Simulation summary

crystal, symmetry, method, remark, result
PbCd4Te2Se3, #8, DFT-PBEsol, -, directional harmonic mean hole mass ⟨1/mh*⟩⁻¹ 1.192 m₀; Hill shear modulus 8.12 GPa; aggregate Young's modulus Y (VRH) 22.44 GPa; highest phonon frequency at q = 0 for the cell used in the calculation 194.8 cm⁻¹; polycrystalline Poisson's ratio ν (Hill average) 0.383; polycrystalline longitudinal sound velocity 2.662 km/s
NaCdP, #194, PBEsol+D3(BJ), doubtful: it relaxed to a cell whose proportions differ from the given one's by over 8%, directional harmonic mean hole mass ⟨1/mh*⟩⁻¹ 0.111 m₀; Hill shear modulus 25.20 GPa; aggregate Young's modulus Y (VRH) 63.02 GPa; elastic stiffness constant C11 135.3 GPa; elastic stiffness constant C12 64.32 GPa
Na2ScGaS4, #82, DFT-PBEsol, -, directional harmonic mean hole mass ⟨1/mh*⟩⁻¹ 2.814 m₀; Hill shear modulus 5.69 GPa; aggregate Young's modulus Y (VRH) 15.99 GPa; elastic stiffness constant C11 64.94 GPa; elastic stiffness constant C12 29.57 GPa
YAgSe2, #10, DFT (LDA), -, directional harmonic mean hole mass ⟨1/mh*⟩⁻¹ 0.282 m₀
BeAg2I4, #121, mBJ, -, directional harmonic mean hole mass ⟨1/mh*⟩⁻¹ 0.879 m₀
Y2SnMoO8, #82, DFT-r2SCAN, doubtful, directional harmonic mean hole mass ⟨1/mh*⟩⁻¹ 2.828 m₀
CaSn2S3, P-3m1, WC, -, directional harmonic mean hole mass ⟨1/mh*⟩⁻¹ 0.197 m₀
CdLa2PbO6, R3, DFT-PBEsol, doubtful, directional harmonic mean hole mass ⟨1/mh*⟩⁻¹ 2.187 m₀